{"formula": "reaction C2H2* → 2 CH* on Si-terminated hexagonal MoSi2(10-11)", "xc": "RPBE//rev-vdW-DF2", "remark": "a much lower path may exist", "activation barrier from the adsorbed reactant [eV]": 1.66, "energy of the transition state relative to the gas-phase reactant [eV]": -0.41}